First-principles data

hexagonal Ba3Fe2TeO9 in P63mc by r2SCAN+U => V/N 13.8 Å^3/atom
orthorhombic CaMgGe in Pnma by HSE06 hybrid DFT => V/N 23.3 Å^3/atom